{"formula": "spinel CdCr2S4", "xc": "r2SCAN+D4", "net magnetic moment [μB/atom]": 0.86, "experiment": "saturation moment per atom 0.86 μB (spinel)"}
{"formula": "wurtzite CdSe", "sg": "P63mc", "case": "on the r2SCAN+rVV10 structure", "xc": "G₀W₀@HSE06", "calculated band gap [eV]": 2.05, "experiment": "band gap 1.74 eV (hexagonal)"}